| compound | space group | functional | result |
|---|---|---|---|
| Cs₄SrGe₃Se₉ | #146 | r2SCAN+rVV10 | mean Bader basin volume (Cs) 38.0 Å³; mean Bader basin volume (Sr) 19.9 Å³; mean Bader basin volume (Ge) 15.9 Å³; mean Bader basin volume (Se) 37.5 Å³ |
| Ti₂CuAs₃ | #115 | r²SCAN | interband ε2 (3 eV) 24; interband ε2 (5 eV) 9.6 |
| Y5Pt2In | I4/mcm | r²SCAN | mean Bader charge (Y) 1.47 e; mean Bader charge (Pt) -2.45 e; mean Bader charge (In) -2.40 e |
| Pt₆B | #15 | r²SCAN | calculated band gap with spin-orbit coupling 0.00 eV |